Simulation summary

Sr2ZrIrO6 in Fm-3m, 193Ir Mössbauer spectroscopy / r2SCAN / isomeric shift of iridium referred to Ir metal: -0.95 mm/s / quadrupole splitting (QS) at the Ir site: 0.00 mm/s
tetragonal K<sub>2</sub>NaIrO<sub>4</sub> in I-4, Ir-193 Mossbauer data / r2SCAN / isomeric shift of iridium referred to Ir metal: 2.77 mm/s
trigonal Tl<sub>2</sub>IrF<sub>6</sub> in P-3m1, Ir-193 Mossbauer data / r2SCAN / isomeric shift of iridium referred to Ir metal: -1.61 mm/s
tetragonal Zr<sub>4</sub>NiIr in I422, Ir-193 Mossbauer data / r2SCAN / isomeric shift of iridium referred to Ir metal: 2.65 mm/s
tetragonal IrCu<sub>4</sub>Zn<sub>5</sub> in P4/mmm, Ir-193 Mossbauer data / r2SCAN / isomeric shift of iridium referred to Ir metal: -1.01 mm/s
tetragonal Ba<sub>2</sub>Ir<sub>2</sub>Ga<sub>5</sub> in P4/mmm, Ir-193 Mossbauer data / r2SCAN / isomeric shift of iridium referred to Ir metal: 0.41 mm/s
CoIrPt in I4mm, 193Ir Mössbauer spectrum / r2SCAN / isomeric shift of iridium referred to Ir metal: 0.14 mm/s
cubic Sc<sub>4</sub>IrAl<sub>12</sub> in Im-3m, Ir-193 Mossbauer data / r2SCAN / isomeric shift of iridium referred to Ir metal: 0.58 mm/s / quadrupole splitting (QS) at the Ir site: 0.00 mm/s